the gas-phase ligand exchange NbH3Cp2 + AlCl3 → NbH3CpCl + AlCpCl2; ωB97M-V//ωB97X-D3(BJ) (remark: not checked against measurements); ΔH_rxn at 298 K: 134.2 kJ/mol; Gibbs free energy change for the reaction at 100 °C and 1 bar: 116.5 kJ/mol; Gibbs free energy change for the reaction at 200 °C and 1 bar: 112.1 kJ/mol; Gibbs free energy change for the reaction at 300 °C and 1 bar: 107.8 kJ/mol; Gibbs free energy change for the reaction at 400 °C and 1 bar: 103.4 kJ/mol
gas-phase formation of WHCl5 and GeH3Cl from WCl6 and GeH4 via ligand exchange; r²SCAN-D4//ωB97X-D3(BJ) (remark: not checked against measurements); ΔH_rxn at 298 K: 37.9 kJ/mol